Calculated properties

crystal  system  theory  remark  result
a free-standing (101) film of 8 cation layers cut from polar orthorhombic (Pca21) ZrO2  polar axis c, with 1 × (O²⁻ added on the positive face and O²⁻ taken off on the negative face) per 37 Å² cell  PBEsol on r2SCAN+rVV10 geometries  not checked against measurements; includes the effect of the field from its faces' net charge; the bare film is only metastable  ΔE per added surface charge pair vs. the bare slab (ΔE < 0 is favorable) -0.562 eV
free-standing (010) slab of polar orthorhombic (Pca21) Hf₀.₅Zr₀.₅O₂ with 6 cation layers  P ∥ c, alternating Hf/Zr planes, 2 O_ads (peroxo) per face per 27 Å²  one-shot HSE06 on r2SCAN+rVV10 orbitals and geometries  not checked against measurements; the bare film is only metastable  ΔE per O added as peroxide (from bare film + O₂, ΔE < 0 favourable) 0.307 eV; IE shift vs. bare film (from bulk E_v, avg. of both faces) 1.05 eV
a free-standing (101) film of 8 cation layers cut from polar orthorhombic (Pca21) HfO2  polar axis c, with 1 × (O replaced by NH) on each face per 36 Å² cell  LDA on r2SCAN+rVV10 geometries  not checked against measurements; includes the effect of the field from its faces' net charge; the bare film is only metastable; it may have no barrier to the lower form; only metastable  substitution energy relative to the clean slab, per O replaced by NH, with NH₃ as reactant and H₂O as by-product (negative if exothermic) 0.792 eV